We ran r2SCAN+SOC on the tetragonal Ga1 Ru4 Y5(110) surface (P4/mmm) (9.6-Å-thick slab) (remark: doubtful: it includes the strain energy of another functional's geometry) and found that its surface energy γ is 1.6 J m⁻².
When the trigonal Cd3 Hg1 S2 Te2(11-20) surface (P3m1) (8.7-Å-thick slab) is calculated with DFT (r2SCAN), the surface energy γ is 0.2 J m⁻².
When the trigonal Cd2 Pb4 Se5 Te1(10-10) surface (P-3m1) (11.0-Å-thick slab) is calculated with rVV10 (remark: doubtful: it includes the strain energy of another functional's geometry), the surface energy γ is 0.6 J m⁻².
When the tetragonal Ag2 Sc1 Zn1(110) surface (P4mm) (4.7-Å-thick slab) is calculated with r2SCAN+D3(BJ), the surface energy γ is 1.3 J m⁻².
We ran HSE12 on the rhombohedral Cu5 Rh1(10-10) surface (R32) (5.1-Å-thick slab) (remark: doubtful: it includes the strain energy of another functional's geometry) and found that its surface energy γ is 1.7 J m⁻².
When the orthorhombic B2 Fe1 Mn1(010) surface (Amm2) (8.7-Å-thick slab) is calculated with DFT (LDA) (remark: doubtful: it includes the strain energy of another functional's geometry), the surface energy γ is 3.9 J m⁻².
When the orthorhombic Cd1 S1(010) surface (Pmmn) (12.7-Å-thick slab) is calculated with SevenNet-0 (machine-learned potential), the surface energy γ is 0.2 J m⁻².
When the (100) surface of Sn2SbSe4 (Fdd2) (3.5 Å film) is calculated with PET-OMAD-S (machine-learned potential), the surface energy γ is 0.3 J m⁻².